Task: estimate the DFT-r2SCAN result for B on Si's site with added H near the interface of nitrided SiO2 on 4H-SiC(11-20) (1.9 Å into the 4H-SiC from interface 1) (remark: one site in one model; not checked against measurements).
Answer: binding energy (positive if bound) relative to a free H atom (charge +1 before and after) 3.70 eV, binding energy (positive if bound) relative to a free H atom (charge 0 before and after) 3.99 eV, binding energy (positive if bound) relative to a free H atom (charge -1 before and after) 1.24 eV, binding energy (positive if bound) relative to a free H atom (Fermi level at the VBM of 4H-SiC) 3.99 eV, binding energy (positive if bound) relative to a free H atom (Fermi level at mid-gap of 4H-SiC) 3.09 eV and binding energy (positive if bound) relative to a free H atom (Fermi level at the CBM of 4H-SiC) 1.78 eV